Calculated properties

Compound; Space group; Theory; Result
Tl2CaNb2O7; C2/m; r2SCAN+rVV10; volume 14.6 Å³ per atom
Zr4Ru7Si6; Im-3m; DFT-r2SCAN; "reflectivity for light of wavelength 450 nm 52 %; reflectivity for light of wavelength 550 nm 59 %; reflectivity for light of wavelength 633 nm 56 %; reflectivity for light of wavelength 650 nm 55 %"
LaYCu4Sn4; P4mm; DFT-r2SCAN; "mean Bader basin volume V_Bader of La 23.3 Å³; mean Bader basin volume V_Bader of Y 17.8 Å³; mean Bader basin volume V_Bader of Cu 16.9 Å³; mean Bader basin volume V_Bader of Sn 25.0 Å³"
YScSbSe; R3m; r2SCAN+rVV10; "per-atom electron population of the occupied Sb(5p) states 3.9; Sb 5p-band center vs. EF (occupied states) -2.42 eV; per-atom electron population of the occupied Se(4p) states 4.7; Se 4p-band center vs. EF (occupied states) -4.77 eV"
Sr4Pd2Au; Cm; DFT-r2SCAN; "⟨q_Bader⟩(Sr) 1.21 e; ⟨q_Bader⟩(Pd) -1.64 e; ⟨q_Bader⟩(Au) -1.57 e"
ScZr4Pd5; P4/mmm; DFT-r2SCAN; "real permittivity ε′ at 633 nm -9.5; ε2 at 633 nm 7.3"
CuAuGa; P42/mmc; DFT-r2SCAN; "interband ε2 at 0.5 eV 22; interband ε2 at 0.75 eV 32; interband ε2 at 1 eV 35; interband ε2 at 1.25 eV 30; interband ε2 at 1.5 eV 20; interband ε2 at 2 eV 23"
MnCu5Al6; Immm; DFT-r2SCAN; "Mn-site Vzz 1.78 ×10²¹ V/m²; (Vxx − Vyy)/Vzz at the Mn site 0.76; unsigned quadrupole coupling constant (QCC) of Mn 14.2 MHz; highest Mn NQR frequency 3.90 MHz"